Computed values

compound, space group, theory, electron complexity factor (G0W0), minimum eigenvalue of the G0W0 electron effective mass tensor [m0], largest principal electron effective mass (G₀W₀) [m0], assured Fermi surface complexity factor for electrons from G0W0, assured electron density-of-states effective mass (G0W0) [m0]
KNbSe2, Cm, G0W0@r²SCAN, 2.7, 1.43, 7.28, 2.5, 4.44
TlBa2NbO6, R-3m, G0W0@r²SCAN, 2.9, 0.52, 0.57, 2.9, 1.12